Calculated properties

| crystal | symmetry | theory | result |
|---|---|---|---|
| BaAgCuS2 | P4/nmm | DFT-r2SCAN | theoretical density 5.92 g/cc; E_coh per atom 4.00 eV/atom |
| tetragonal copper gallium bromide (CuGaBr₄) | P-42c | DFT-r2SCAN | theoretical density 4.31 g/cc; decomposition energy (negative if stable) 11 meV atom⁻¹; E_coh per atom 2.78 eV/atom |
| tetragonal Na₃Mg₃As₂P | P4/nmm | DFT-r2SCAN | formation energy per atom -0.8 eV/atom |
| tetragonal EuCuSF | P4/nmm | DFT-r2SCAN | theoretical density 6.78 g/cc; decomposition energy (negative if stable) 56 meV atom⁻¹; E_coh per atom 4.73 eV/atom |